Compound; Symmetry; Functional; Direct absorption onset at α = 1 μm⁻¹ [eV]; Calculated energy difference ΔE (absorption onset minus band gap) [eV]; Direct absorption onset at α = 10 μm⁻¹ [eV]; Direct absorption coefficient at 589 nm [per μm]; Theoretical maximum power conversion efficiency of a 0.5 μm thick solar cell from direct absorption [%]
C9H7NS2; P21/c; r²SCAN+rVV10 shifted to the HSE06 gap; 3.64; 0.00; 3.69; 0.00; 0.8